Simulation summary

compound, space group, case, functional, remark, result
BaMg2AgGa, I4mm, -, HSE06, -, computed band gap 0.00 eV
H4Pb2CuO4Cl2, P4mm, -, PBEsol+DMFT, -, largest lasting moment of a d shell in the paramagnet 0.887 μB; largest instantaneous moment of a d shell 0.949 μB
Ti4NbAl11, P4mm, "neutral aluminum vacancy (V_Al) (site 4 of 7), relative to the pure elements, supercell of 64 atoms", r2SCAN, -, formation energy 2.54 eV
LaPtPdIn, P-6m2, "Ni substituting for Pt, 1 in 8", HSE06, -, density of states within about 0.4 eV of the Fermi level 0.397 states/eV per atom
cotunnite-type CaF2, -, "neutral hydrogen in an interstitial position (H_i), 24-atom host supercell", LDA, -, net spin moment of the cell 1 μB; largest spin moment on one atom 0.575 μB
HfZr3S7Se, P3m1, "substitutional niobium impurity at the zirconium site (Nb_Zr) (site 1 of 3), on 1 of 9 sublattice sites", HSE06+D3(BJ), doubtful: it includes the strain energy of another functional's geometry, substitution energy 2.60 eV
TaNbW2S8, P-6m2, "neutral tungsten vacancy (V_W), relative to the pure elements, supercell of 48 atoms", rVV10, -, formation energy 5.48 eV
Cu2SiS2Se(010) surface, Imm2, 16.5 Å slab, HSE06, -, computed smallest direct gap 1.449 eV
WRh2Co, Ama2, -, r2SCAN, -, magnetic moment 0.26 μB per atom
Cs2ThBrI5, I4mm, "substitutional radium impurity at the cesium site (Ra_Cs), on 1 of 8 sublattice sites", r2SCAN, -, substitution energy 0.92 eV
Ca4IrPt, C2/c, -, PBEsol, -, formation energy -0.48 eV per atom
LuNi4Cd, F-43m, "neutral nickel-on-cadmium antisite defect (Ni_Cd), relative to the pure elements, supercell of 24 atoms", BEEF-vdW, doubtful: it includes the strain energy of another functional's geometry, formation energy 0.33 eV
Fr2HgF2Cl2, I4/mmm, -, PET-MAD-S 1.6 (machine-learned potential), -, elastic constant C44 20.44 GPa; Poisson's ratio (Hill average) 0.255
SrPd2Ga, P63/mmc, "(10-10) surface, 11.3 Å film", PBEsol, -, surface energy 1.32 J/m²
TiHfCN(110) surface, P4/mmm, 8.8 Å slab, PBEsol, -, density of states within about 0.2 eV of the Fermi level 0.239 states/eV per atom
Hf3GaO, Cmcm, -, HSE06, -, formation energy -1.30 eV per atom